First-principles data

| Compound | Symmetry | Case | Functional | Isotropic HFCC for ¹³C [MHz] | Dipolar part of the ¹³C hyperfine interaction, (A∥ − A_iso)/2 [MHz] | Voronoi atomic spin population ρ [electrons] |
|---|---|---|---|---|---|---|
| 3C-SiC | F-43m | B on Si's site next to B on Si's site, 3C polytype, charge -1, spin 1/2, about Cs symmetry, nucleus: C with 1 B at 1.79 Å and 3 Si at 1.88 Å, 2.72 Å from the atom with the most spin | PBEsol on HSE06 geometries | 40.8 | 7.21 | 0.073 |
| C | Fd-3m | Ge on C's site next to interstitial C, charge -1, spin 1/2, about Cs symmetry, nucleus: C with 3 C at 1.40 to 1.44 Å and 1 Ge at 1.81 Å, 1.4 Å from the atom with the most spin | DD-PBE0 on HSE06 geometries | -26.0 | -1.46 | 0.001 |